Simulation summary

## YPb2TaO6 [Amm2], +3% uniaxial strain along [010]
PBE results
min. optical phonon freq. at Γ (imag. as negative): 40.66 cm⁻¹